Computed values

1. CdS(10$\bar{1}$0) (P6$_{3}$mc)/SnF$_{3}$(100) (Fm$\bar{3}$m) junction: r2SCAN+rVV10 work of separation 0.325 J m-2, closest atomic contact across the interface 2.25 angstrom, interface dipole potential -0.438 eV
2. Pd$_{4}$Se(110) (P$\bar{4}$2$_{1}$c)/Al$_{2}$O$_{3}$(100) (C2/m) junction: r2SCAN+rVV10 (remark: this method failed a lab check: work of separation) work of separation 0.955 J m-2
3. SnS(100) (Pnma)/Si(110) (Fd$\bar{3}$m) junction, fit 2: r2SCAN+rVV10 work of separation 0.923 J m-2, closest atomic contact across the interface 2.17 angstrom, interface dipole potential -0.902 eV
4. GeS(100) (Pnma)/BaO$_{2}$(110) (I4/mmm) junction: r2SCAN+rVV10 work of separation 0.511 J m-2, closest atomic contact across the interface 1.98 angstrom, interface dipole potential 1.43 eV
5. Hf$_{5}$Ge$_{3}$(10$\bar{1}$0) (P6$_{3}$/mcm)/Al$_{5}$C$_{3}$N(0001) (P6$_{3}$/mmc) junction: r2SCAN+rVV10 (remark: this method failed a lab check: work of separation) work of separation 1.86 J m-2
6. LaCu$_{2}$(0001) (P6/mmm)/Mo$_{3}$Te$_{4}$(01$\bar{1}$2) (R$\bar{3}$) junction, fit 3: r2SCAN+rVV10 work of separation 1.66 J m-2, closest atomic contact across the interface 2.54 angstrom, CPD -0.968 eV
7. Tm$_{2}$O$_{3}$(110) (Ia$\bar{3}$)/HfS$_{3}$(001) (P2$_{1}$/m) junction: r2SCAN+rVV10 work of separation 0.541 J m-2, closest atomic contact across the interface 2.95 angstrom, interface dipole potential 0.0445 eV
8. PbBrF(001) (P4/nmm)/MgO(100) (Fm$\bar{3}$m) junction: r2SCAN+rVV10 work of separation 0.296 J m-2, closest atomic contact across the interface 3.12 angstrom, interface dipole potential 0.00997 eV
9. P63/mmc Ru2B3(10-10) on P-4m2 InGaSb2(100) [zincblende (110)]: r2SCAN+rVV10 (remark: this method failed a lab check: work of separation) work of separation 1.70 J m-2
10. Im-3m W(100) on P63/mmc CuS(0001), fit 2: r2SCAN+rVV10 work of separation 4.44 J m-2, closest atomic contact across the interface 2.26 angstrom, CPD 0.640 eV
11. Pnma SrZnO2(101) on P63/mmc InGaO3(10-12), fit 3: r2SCAN+rVV10 work of separation 1.50 J m-2, closest atomic contact across the interface 2.06 angstrom, interface dipole potential -2.37 eV
12. Ti$_{6}$Ge$_{5}$(110) (Ibam)/NiSi(001) (Pnma) junction: r2SCAN+rVV10 work of separation 3.66 J m-2, closest atomic contact across the interface 2.27 angstrom, CPD -0.0652 eV